DFT results

According to HSE, a nitrogen substitutional on carbon neighboring a vacant silicon site (N(C)–Va(Si)) in zinc-blende SiC (3C polytype, charge 0, spin 3/2, about C3v symmetry, nucleus: Si with 4 C at 1.88 to 1.89 Å, 4.61 Å from the atom with the most spin, mean of 6 alike) (remark: a state with opposed spins is lower; not HSE06's ground state; the isotropic part lacks core polarization) has a Si-29 contact hyperfine constant of -2.09 MHz and an axial spin-dipolar term b of the ²⁹Si A-tensor (A∥ = a_iso + 2b) of -0.42 MHz.

According to r2SCAN+rVV10, a 2-atom Ti cluster on bare β-Si3N4(0001) (lowest form found, including any reaction with the surface) (remark: this method missed its lab check; it reacts with the surface, and a lower structure may well be missing; the surface is metastable, as it has a lower form) has an E_b = [n E_adatom/slab − E_cluster/slab − (n − 1) E_slab]/n of -0.16 eV, an energy per metal atom referenced to the bulk phase of the metal of -1.33 eV and a binding energy per atom relative to free atoms (positive = bound) of 6.20 eV.

According to binary-encounter-Bethe (BEB) theory on Hartree-Fock orbitals with an ωB97M-V threshold, gaseous W(C6H6)(CO)2 (name: (benzene)dicarbonyltungsten) (remark: not checked against measurements; Hartree-Fock's electronic state may differ from DFT's) has an electron-impact total ionization cross section (TICS) at 8 eV of 0.791 Å², an electron-impact total ionization cross section (TICS) at 10 eV of 2.42 Å², an electron-impact total ionization cross section (TICS) at 12 eV of 3.89 Å², an electron-impact total ionization cross section (TICS) at 15 eV of 6.18 Å², an electron-impact total ionization cross section (TICS) at 20 eV of 10.5 Å² and an electron-impact total ionization cross section (TICS) at 30 eV of 17.4 Å².

At the HSE level, a Si dangling bond (backed by two Si and one O) with As in place of the Si near the interface of HfO2/SiO2 on Si(001) (0.6 Å deep in Si, interface 1, top SiO2/Si(001) interface) (remark: one site in one model) shows a total spin moment in charge state -2 of 0.00 μB, a shortest bond distance from the As atom, to a neighbouring Si, charge state -2 of 2.317 Å and an atomic charge of As in the intrinsic atomic orbital basis, charge state -2 of -0.41 e.

At the HSE06-D3(BJ)//r2SCAN+rVV10 level, the etch step *HfF5 + *O + HF(g) + HF(g) → *HfF5-F + *O-H + HF(g) (HF splitting its H-F bond over HfF5 and O, with a second HF as the proton's relay) on amorphous HfO2 with 6.7 F per nm² (at a site where one Hf atom starts bonded to F at 1.89, F at 2.06, F at 2.09, F at 2.15, F at 2.16, O at 1.96 Å, 1.19 nm² cell) (remark: not checked against measurements; one patch of a glass that a learned potential made; one site of one small amorphous model; the barrier may be largely the molecule's release from another site; the surface is metastable, as it has a lower form) shows an intrinsic barrier from the adsorbed state of 0.50 eV, a transition-state energy vs. reactants at infinite separation of -0.81 eV and an E_a,rev (from an intermediate) of 0.56 eV.

At the ωB97M-V//r2SCAN+rVV10 level, the reaction Si-H* + Hf(NMe2)4 → Si-Hf(NMe2)3* + HNMe2 (Hf(NMe2)4 = tetrakis(dimethylamido)hafnium) on Si0.5Ge0.5(100)-2×1 surface with one hydrogen atom bonded to each end of every dimer (simulation cell cross-section 1.22 nm²) (remark: r2SCAN+rVV10 missed its lab check on barriers; a lower path may exist; one random arrangement of the alloy) shows a transition-state energy relative to the adsorbed state of 0.81 eV and an E_TS − E(separated reactants) of 0.00 eV.

At the r2SCAN with HSE06 band edges + a polaron self-interaction correction level, a silicon substitutional on nitrogen (Si(N)) in c-BN (at the chemical-potential limit giving the lowest formation energy, Δμ(Si) = 0 eV, Δμ(N) = -2.57 eV (elemental references)) (remark: not converged with the cell's size; not checked against measurements) shows a charge-state 0 formation energy (E_F at the VB maximum) of 9.63 eV.

According to transition-state theory on HSE06-D3(BJ)//r2SCAN+rVV10, the reaction O-H* + Mo(NtBu)2(NMe2)2 → O-Mo(NtBu)2(NMe2)* + HNMe2 (Mo(NtBu)2(NMe2)2 = bis(tert-butylimido)bis(dimethylamido)molybdenum) at a full inhibitor layer of acetic acid (bound by AcOH + OH* → C2H3O2* + H2O; 3.4 per nm²), less one molecule per cell, on amorphous SiO2 with 4.1×10¹⁴ OH/cm² (lateral cell area 1.45 nm², under 10 Pa of gas) (remark: not checked against measurements; an unconfirmed saddle; one patch of a glass that a learned potential made; the separated products may be too high; the slab has a lower form; with estimated vibrations) has a log₁₀ of the net reaction rate per surface site (s⁻¹) at 150 °C, side reactions ignored of 4.1, a log₁₀ of the net reaction rate per surface site (s⁻¹) at 250 °C, side reactions ignored of 4.0 and a log₁₀ of the net reaction rate per surface site (s⁻¹) at 350 °C, side reactions ignored of 3.3.

According to r2SCAN-D4//ωB97X-D3(BJ), gaseous FNO2 (name: nitryl fluoride) (remark: not checked against measurements) has a vertical IP of 13.09 eV, an adiabatic ionization potential (cation consists of loosely bound fragments) of 12.02 eV, an EA (adiabatic, highly elongated anion geometry) of 1.86 eV and an anion VDE (highly stretched anion) of 3.48 eV.

At the r2SCAN on r2SCAN+rVV10 geometries level, an N atom (bonded to 2 C and Ti; one of 2 alike) of intact adsorbed Ti(NMe2)4 on O-covered Ir(111) (0.25 ML, fcc sites, 2×2) (adsorbed at an areal density of 0.98/nm²) (remark: partly dissociated, with a bond stretched by over 18%) shows a ground-state QTAIM charge of N of -1.23 e, an atoms-in-molecules (AIM) charge on N with the core vacancy present and its charge counted of -1.18 e, a change in adsorbate Bader electron population from the ground state to the core-hole state (overestimates electron transfer) of 0.66 and a range of initial-state N 1s core-level shifts among like atoms (max − min) of 0.13 eV.

According to HSE, substitutional Rh on the Mo site in freestanding 2H-MoTe2 monolayer (remark: such sites, shapes and spins missed their lab check) has a M_tot (spin only, q = +2) of 1 μB, a nearest-neighbor distance of the Rh atom (to Te) in the +2 charge state of 2.59 Å, a Rh Bader charge, charge state +2 of -0.37 e, a nearest-neighbor distance of the Rh atom (to Te) in the +1 charge state of 2.63 Å, a Rh Bader charge, charge state +1 of -0.34 e and a nearest-neighbor distance of the Rh atom (to Te) in the 0 charge state of 2.59 Å.

According to transition-state theory on HSE06-D3(BJ)//r2SCAN+rVV10, the reaction O-H* + MoCl5 → O-MoCl4* + HCl on a-WO3 surface (4.1 OH nm⁻²) representing the native oxide of tungsten (lateral cell area 1.46 nm², under 10 Pa of gas) (remark: r2SCAN+rVV10 missed its lab check on sticking probabilities; a lower path may exist; one patch of a glass that a learned potential made) has a log₁₀ of the net reaction rate per surface site (s⁻¹) at 150 °C, side reactions ignored of -1.2, a log₁₀ of the net reaction rate per surface site (s⁻¹) at 250 °C, side reactions ignored of 1.1, a log₁₀ of the net reaction rate per surface site (s⁻¹) at 350 °C, side reactions ignored of 1.0 and a log₁₀ of the net reaction rate per surface site (s⁻¹) at 450 °C, side reactions ignored of 0.9.

At the r2SCAN-D4/SMD//B3LYP-D4 with 12 explicit outer waters level, the dissociation of [AlCl2(H2O)4]⁺ into [AlCl2(OH)(H2O)3] and H⁺ in aqueous solution (remark: the same calculation in ωB97M-V/SMD missed its lab check; the method's mean absolute error on like measurements is 2.6 log units; a structure keeps a stray imaginary mode) shows an acid dissociation constant (pKa) at 25 °C of 5.1.

At the PBE0-D3(BJ) level, the gas-phase reaction SiPh4 → SiPh3 + Ph (remark: not checked against measurements) shows a BDE at 298 K of 403.2 kJ mol⁻¹ and a reaction entropy ΔS_r (298 K, 1 bar) of 204 J/(mol K).

According to transition-state theory on PBE0-D3(BJ), the gas-phase reaction WO2F2 + H2 → WO2HF + HF (remark: not checked against measurements) has a lg(k′/s⁻¹) at 200 °C and 100 Pa coreactant partial pressure, pseudo-first-order of -10.4, a lg(k′/s⁻¹) at 300 °C and 100 Pa coreactant partial pressure, pseudo-first-order of -7.9 and a lg(k′/s⁻¹) at 400 °C and 100 Pa coreactant partial pressure, pseudo-first-order of -6.2.

According to r2SCAN+rVV10, WZ Ga0.67Sc0.33N(0001) between N-terminated MoN(0001) plates with no voltage across them (8 cation planes thick, ordered alloy with zigzag chains of the rarer cation, NiAs-type MoN strained to fit the film, abrupt single-domain model, at the interface that the polarization points toward) (remark: not checked against measurements; an electrode reconstructed) has a number of contacts from film Ga to electrode N, normalized by interface area of 3.5 per nm², a closest Ga(film)···N(electrode) contact of 1.99 Å, an interatomic distance averaged over Ga(film)···N(electrode) contacts of 1.99 Å, a number of contacts from film Sc to electrode N, normalized by interface area of 10.6 per nm², a closest Sc(film)···N(electrode) contact of 2.33 Å and an interatomic distance averaged over Sc(film)···N(electrode) contacts of 2.35 Å.